Calculated properties

According to r2SCAN, interstitial He in TaC [Fm-3m] (most stable site, He next to 4 C and 4 Ta) has a ħω_min of the three He normal modes (frozen host) of 90 meV, an intermediate ħω of the three localized He modes in a rigid host lattice of 90 meV and a highest vibrational mode energy ħω of He (host atoms fixed) of 90 meV.

According to r2SCAN, He_{i} in tungsten mononitride [#221] (lowest-energy site, He coordinated by 6 N) has a ħω_min of the three He normal modes (frozen host) of 88 meV, an intermediate ħω of the three localized He modes in a rigid host lattice of 88 meV and a highest vibrational mode energy ħω of He (host atoms fixed) of 88 meV.

According to r2SCAN, He diffusing interstitially in IrAl [#221] (at the highest-energy saddle point for 3D diffusion, He coordinated by 2 Al and 2 Ir) (remark: the real crystal is probably full of vacancies, unlike this ideal one) has an energy ħω of the lower of the two He modes transverse to the diffusion path (frozen lattice) of 72 meV and a higher vibrational energy ħω of He perpendicular to the migration path (host atoms fixed) of 76 meV.